Simulation summary

[transition-state theory on rev-vdW-DF2//r2SCAN+rVV10] methylated amorphous SiO2 with 2.8 Si-CH3/nm² and 1.4 OH/nm² (model of SiOCH), H2O adsorbed on a full inhibitor layer of bis(dimethylamino)dimethylsilane (bound by SiMe2(NMe2)2 + H* → SiC4H12N* + C2H7N; 0.7 per nm²), 10 Pa gas pressure, 1.45 nm² cell (remark: r2SCAN+rVV10 missed its lab check on layers' densities and losses; one patch of a glass that a learned potential made; the slab may have a lower form): log10(θ) at adsorption-desorption equilibrium for the intact molecule, 250 °C, reactions ignored = -8.2